{"compound": "Zr-Pd-Cu-Sn compound ZrPdCuSn", "space_group": "F4̄3m, No. 216", "method": "AM05", "E_form [eV/atom]": -0.53}
{"compound": "Sc-Pt-Al compound ScPt₅Al₂", "space_group": "I4/mmm, No. 139", "method": "DFT (r2SCAN)", "E_form [eV/atom]": -1.15}
{"compound": "hafnium zirconium vanadium germanide HfZr₃V₄Ge₄", "space_group": "I4mm, No. 107", "method": "rev-vdW-DF2", "E_form [eV/atom]": -0.64}
{"compound": "scandium indium nitride ScInN₂", "space_group": "P4/nmm, No. 129", "method": "DFT-PBEsol", "E_form [eV/atom]": -0.94}
{"compound": "Ti-Au-In compound TiAuIn₂", "space_group": "P4/mmm, No. 123", "method": "hybrid DFT (HSE06)", "E_form [eV/atom]": -0.24}
{"compound": "La-Zn-Al compound LaZnAl", "space_group": "P4/nmm, No. 129", "method": "PET-OMAD-S (machine-learned potential)", "E_form [eV/atom]": -0.41}
{"compound": "BaCu₂GeS₃Se", "space_group": "P1, No. 1", "method": "vdW-DF-cx", "remark": "doubtful: it includes the strain energy of another functional's geometry", "E_form [eV/atom]": -0.88}
{"compound": "Sc₆AsPS₄", "space_group": "C2/m, No. 12", "method": "BEEF-vdW", "E_form [eV/atom]": -1.76}